Calculated properties

one S atom on free-standing pristine monolayer 1H-WS2 was studied in r²SCAN+rVV10 (remark: r2SCAN+rVV10 missed the one such barrier measured; bonds of the sheet break open; the guest pulls one of the sheet's atoms from its place; the atom probably desorbs more easily than it passes; changing places with one of the sheet's atoms may be far easier; changing places with one of the sheet's atoms is probably far easier), where its ΔE‡ for passage through the sheet (from the landing site) equals 5.93 eV.

an adlayer of dmap on Ni(111) (1.32 nm² cell, dmap: 1-dimethylamino-2-propoxide) was studied in optB88-vdW//rev-vdW-DF2 (remark: not checked against measurements; a forced packing, past saturation), where its E_form per adsorbate (average), coverage 4.5 nm⁻², gas-phase references CH₄, H₂O, NH₃ and H₂ equals 4.13 eV.

A Sr dopant on an Al site in w-aluminum nitride (lowest-energy structure taken separately for each charge) was studied in r²SCAN (remark: not checked against measurements), where its lowest principal value of the defect elastic dipole, q = +1, Fermi energy at the valence-band maximum (expansion positive) equals 19.1 eV, its intermediate principal value of the elastic dipole tensor (positive = expansive) for charge state +1, Fermi level at the VBM equals 19.2 eV and its largest principal value of the elastic dipole tensor in charge state +1 with the Fermi level at the VBM (positive for lattice expansion) equals 25.6 eV.

Within r²SCAN+rVV10, the reaction HfCp(NMe2)3 → C11H22HfN3* + H* (by C-H scission; HfCp(NMe2)3 = (cyclopentadienyl)tris(dimethylamido)hafnium) at a full inhibitor layer of butyl(dimethylamino)dimethylsilane (bound by SiMe2(nBu)(NMe2) → SiC8H20N* + ½ H2; 1.3 per nm²) on bare Cu(111) (1.48 nm² cell) (remark: not checked against measurements) is found to have an E_TS − E(separated reactants) of 0.32 eV, an activation barrier from the adsorbed state of 1.26 eV and a transition-state destabilization by the inhibitor (positive if raised), inhibited minus uninhibited surface at their respective best sites of 0.97 eV.

Within r²SCAN+rVV10, wurtzite AlN with Mg on 8.33% of the cation sites and Ti on 8.33% of the cation sites ((0001) film at +2% biaxial strain, one quasi-random Al40Mg4Ti4N48 cell) is found to have a mean basal-plane Born effective charge of N (⊥ c) of -2.59 e and an average cc component of the Born effective charge tensor of N of -2.82 e.

wurtzite Al0.75Sc0.25N with La on 8.33% of the cation sites ((0001) film at +1% biaxial strain, one quasi-random Al32Sc12La4N48 cell, uniform polarization reversal through the layered hexagonal structure) was studied in HSE06 on r²SCAN+rVV10 geometries (remark: not checked against measurements), where its energy barrier for polarization reversal equals 278.1 meV per formula unit.

Within harmonic transition-state theory on optB88-vdW//rev-vdW-DF2, *CNH → *CN + *H over Mo(111) (remark: the same calculation in rev-vdW-DF2 missed its lab check on barriers) is found to have a lg(k_fwd/s⁻¹) at 200 °C of 4.5, a lg(k_fwd/s⁻¹) at 300 °C of 6.0, a lg(k_fwd/s⁻¹) at 400 °C of 7.1 and a common logarithm of the rate constant of the back reaction in s⁻¹ per site, at 300 °C and unit coverages of -0.6.

A surface Si atom (bonded to 4 O; 2.1 Å below the surface's top heavy atom; one of 2 alike) of amorphous SiO₂ with 4.1 F atoms/nm² was studied in HSE06 ΔSCF on r²SCAN+rVV10 geometries (remark: its lab check passed, but had no case like this; one small patch, and a learned potential made the glass; the surface is metastable, as it has a lower form), where its E_B(Si 2p3/2) (E_vac = 0, calibrated to one experimental line) equals 109.70 eV and its binding energy offset of the silicon 2p3/2 photoemission peak from the substrate's own peak equals 0.13 eV.

Within a collision-limit estimate on r²SCAN-D4//PBE0-D3(BJ), the gas-phase reaction NHI2 → NHI + I (remark: not checked against measurements) is found to have a log10 of an upper bound on the high-pressure rate constant in s⁻¹ at 200 °C of 3.4, a log10 of an upper bound on the high-pressure rate constant in s⁻¹ at 300 °C of 5.7 and a log10 of an upper bound on the high-pressure rate constant in s⁻¹ at 400 °C of 7.2.

Within r²SCAN, interstitial N diffusion in tantalum carbide (TaC) in Fm3̄m, #225 (at the top of the highest barrier on the 3D diffusion pathway, 4 C and 4 Ta neighboring N) (remark: rough, from a coarse k-mesh) is found to have a relaxation volume of 9.5 Å³.

Within RPBE, platinum segregated at the Cu(111)∥Ru(0001) coincidence interface (areal solute density 1/0.72 nm⁻², commensurate 13:12 surface cells, θ = 16.1°, ε(Ru) = -2.7%, -2.7%) (remark: the same calculation in r2SCAN missed its lab check; an idealized interface, with no sites tried inside the Ru; the conductor would break within itself first) is found to have a solute-induced change in the work of separation per solute atom in the Rice-Wang model, solute on the Cu side after fracture (negative = embrittling) of -0.08 eV.

Within rev-vdW-DF2, C2* on Ni/Si-terminated NiSi(111) with Si* preadsorbed at 13.0 nm⁻² (simulation cell of 1.16 nm² in the surface plane) (remark: the surface itself rearranges) is found to have a nearest surface Si distance from adsorbate C of 1.83 Å and a carbon–carbon bond length in the adsorbate of 1.38 Å.

Ga on W's site in free-standing monolayer 2H-WSe2 was studied in r²SCAN+rVV10+SOC (remark: such values missed their lab check), where its ε(+/0) − E_v equals -0.20 eV, its E_c − ε(+/0) equals 1.61 eV, its (+1/0) transition level referenced to vacuum equals -5.29 eV, its ε(0/-) − E_v equals 0.75 eV, its E_c − ε(0/-) equals 0.66 eV and its (0/-1) transition level referenced to vacuum equals -4.34 eV.

Within RPBE + dilute-defect thermodynamics, Os₂Al₃ in I4/mmm, #139 (Al excess of 0.2 at.%) (remark: the same calculation in r2SCAN missed its lab check on diffusion in compounds; uses lower magnetic states in which it wasn't relaxed) is found to have a Q_eff (Al vacancy, ∥ c, 300 °C), formation plus migration of 4.63 eV.

An O atom (neighbours Ga at 1.88 Å (which has 4 O), In at 2.10 Å (4 O), In at 2.12 Å (5 O); 2.56 Å from the defect) at an O vacancy (charge +2; the missing O was bonded to 3 In; nearest metals In at 2.6 Å, In at 2.6 Å, In at 2.7 Å, In at 3.1 Å and In at 3.5 Å) in amorphous In-Ga-Zn oxide (In:Ga:Zn = 3:1:1) (1 eV broadening, energy scale calibrated to ZnO's measured peak) was studied in LAK with a full core hole on r²SCAN geometries (remark: not checked against measurements; a learned potential made the glass), where its σ_peak (O K-edge absorption, 1st of 4 peaks) equals 0.95 Mb, its σ_abs at O K-edge peak 2 of 4 equals 0.65 Mb, its σ_abs at the 3rd of 4 O K-edge peaks equals 0.54 Mb and its O K-edge XAS peak cross-section (peak 4 of 4) equals 0.33 Mb.

Within HSE06, a N₂ molecule at an interstitial site in amorphous InGaZnO with an In:Ga:Zn ratio of 2:1:3 (relative to N₂ in the gas phase, Fermi level at the CBM, averaged over positions next to voids) (remark: a learned potential made the glass; not checked against measurements; without dispersion) is found to have a defect formation energy, q = 0 of 1.81 eV.

Gd,Ge-codoped m-Hf₀.₅Zr₀.₅O₂ (P21/c), 6.25% Gd and 3.12% Ge per cation site, compensating V_O on 1.56% of O sites (zero external stress, random alloy modelled by one Zr₁₅Hf₁₄Gd₂GeO₆₃ SQS) was studied in r²SCAN+rVV10, where its effective number of nearest neighbors of Gd equals 6.6, its mean bond length of gadolinium atoms equals 2.286 Å, its effective number of nearest neighbors of Hf equals 6.6, its mean bond length of hafnium atoms equals 2.123 Å, its effective number of nearest neighbors of Zr equals 6.6 and its mean bond length of zirconium atoms equals 2.139 Å.

Within PBEsol, substitutional Ru on Al sites at the (101)[010] symmetric tilt grain boundary of θ-phase CuAl₂ (A = 0.92 nm² per solute) (remark: not checked against measurements; a lower structure of the clean boundary exists) is found to have an E_seg,min (from a substitutional site in bulk CuAl₂, negative if bound) of -0.56 eV.

the rubidium–rhenium neutral-atom pair in isolation (lowest-energy spin-unrestricted solution found) was studied in scalar-relativistic r²SCAN, where its N↑ − N↓ at 0.35 Å separation equals 2, its N↑ − N↓ at 0.4 Å separation equals 0.00, its N↑ − N↓ at 0.45 Å separation equals 0.00, its N↑ − N↓ at 0.5 Å separation equals 0.00, its N↑ − N↓ at 0.6 Å separation equals 0.00 and its N↑ − N↓ at 0.7 Å separation equals 0.00.

Within r²SCAN-D4/SMD//B3LYP-D4, the cleavage of the Ga–Sb bond by HCl in water for the GaCl₂(H₂O)-SbH₂ cluster model of GaSb (with 3 extra waters treated explicitly, 1 mol L⁻¹ preassembled etchant, metal first coordinates the incoming group) (remark: this method missed its lab check; the metal has fewer neighbors than in many solids, so may react far more easily than its film; the metal may hold too few waters; ωB97M-V's barriers on metals are below measured ones) is found to have a largest free energy barrier at 25 °C measured from the reactants or any preceding minimum of 67.9 kJ/mol and a common logarithm of the transition-state theory (TST) rate per bond per second with 1 molar pre-associated etchant at 25 °C of 0.9.

columnar-ordered B-substituted wurtzite AlN (B on 16.7% of cation sites, filled columns parallel to the c axis) (fully relaxed Al₄₀B₈N₄₈ supercell) was studied in HSE06 (remark: this method missed its lab check), where its calculated E_g (counting any defect levels) equals 5.92 eV.

Within HSE06, a Fe dopant on a Si site in 4H-silicon carbide (Wyckoff 2b site, 4-fold coordinated by C, mean neighbour distance 1.89 Å) (remark: a charge may not be stable; this method missed its lab check) is found to have a lowest thermodynamically stable charge state of -2 e.

Within RPBE//rev-vdW-DF2, the reaction Al(CH3)F* → Al(CH3)* + F* on Ru(0001) (remark: this method puts whole depositions too far uphill) is found to have a reaction energy E_rxn, non-interacting separate adsorbates of 0.80 eV.

The reaction pyridine → C5H4N* + H* (by C-H scission) on native oxide of tungsten, modeled as amorphous WO₃ with 4.1 OH per nm² (1.46 nm² surface unit cell, gas-phase pressure of 10 Pa) was studied in transition-state theory on rev-vdW-DF2//r²SCAN+rVV10 (remark: this method missed its lab check on sticking probabilities; a lower path may exist; one patch of a glass that a learned potential made; with estimated vibrations), where its log10(k/s⁻¹) from the adsorbed state at 250 °C equals -11.2.

Within HSE06 at r²SCAN's lattice, a B dopant on an As site in zincblende gallium arsenide in F4̄3m, #216 (charge 0, C3v symmetry, local vibrational mode: the highest of 2, 2-fold degenerate) is found to have a vibrational wavenumber in the harmonic approximation using a cell with 64 sites and a single k point of 624 cm⁻¹.

Within rev-vdW-DF2, the band of the Ge-Si stretch of SiH2 bonded to C and Ge (one mode per cell) at the reacting site after the step SiH3CH3(g) → SiH2CH3* + H* (at the two atoms of one dimer (bare Ge and bare Ge)) on otherwise H-covered Si(001)-2×1 (2.4 nm² cell) (remark: not checked against measurements; the product may have lower forms) is found to have an infrared intensity I_⊥ (per cell, field perpendicular to the surface plane) of 0.0 km/mol.

Within LC-ωPBE-D3(BJ)/SMD//B3LYP-D4, the aqueous cleavage of the Hf-O bond of HfF3-OSi(OH)3 (a cluster model of a silicate of Hf) by water (3 further explicit waters, in pure water, hydrolysis) (remark: this method missed its lab check; no saddle was found, so a constrained structure stands in for it; includes the metal's uptake of water; the metal may hold too few waters; forms with a further bridge, which can be much lower, were left out) is found to have an activation free energy ΔG‡ for breaking the Hf-O bond at 25 °C (referenced to infinitely separated reactants) of -17.9 kJ/mol.

Within r²SCAN-D4//ωB97X-D3(BJ), the gas-phase dissociation ZnH(SiH3) → ZnH + SiH3 (remark: not checked against measurements) is found to have a bond dissociation energy D_0 of 2.77 eV.

the phosphorus–zinc neutral-atom pair in isolation (lowest-lying electronic state obtained) was studied in scalar-relativistic r²SCAN, where its HOMO eigenvalue at an interatomic distance of 0.5 Å equals -2.87 eV, its HOMO eigenvalue at an interatomic distance of 0.6 Å equals -7.17 eV, its HOMO eigenvalue at an interatomic distance of 0.7 Å equals -7.45 eV, its HOMO eigenvalue at an interatomic distance of 0.8 Å equals -7.22 eV, its HOMO eigenvalue at an interatomic distance of 0.9 Å equals -6.78 eV and its HOMO eigenvalue at an interatomic distance of 1 Å equals -6.45 eV.

Within RPBE on r²SCAN geometries, a Cu interstitial in Ti₂AlN in P6₃/mmc, #194 (remark: not checked against measurements) is found to have an E_sol(Cu) vs. bulk Cu of 1.18 eV.

Within ωB97M(2)//PBE0-D3(BJ), the gas-phase reaction Al(NEtMe)3 + H2O → Al(NEtMe)2(OH) + HNEtMe (remark: not checked against measurements; the reactants first form a complex; the barrier from the reactants' complex may be much higher) is found to have a single-step enthalpy of the transition state relative to separated reactants at 298 K of -51.7 kJ/mol.

Within r²SCAN-D4//PBE0-D3(BJ), the gas-phase reaction Lu(OEt)3 → LuH(OEt)2 + MeCHO (remark: not checked against measurements) is found to have an enthalpy change of the reaction at 298 K of 232.8 kJ/mol.